Calculated properties

Within transition-state theory on rev-vdW-DF2//r2SCAN+rVV10 (no better than guessing on published processes), the initial uptake of SiH2I2 after the inhibitor aniline (100 Pa; a full layer wherever it stays) on bare Cu(111) versus methylated amorphous SiO2 (a model of SiOCH), with 2.8 Si-CH3 and 1.4 OH per nm² (precursor at 10 Pa) (remark: this method missed its lab check on sticking probabilities; first steps on ideal surfaces, not a film's selectivity; one patch of a glass that a learned potential made; the slab may have a lower form; this approach missed its lab check on selectivity; uptake on SiOCH is rough) is found to have a log10 of the uptake rate on Cu(111) over that on SiOCH (250 °C) of 10.0, a log10 of the uptake rate on Cu(111) over that on SiOCH (400 °C) of 9.0 and a log10 of the uptake rate on Cu(111) over that on SiOCH (550 °C) of 8.4.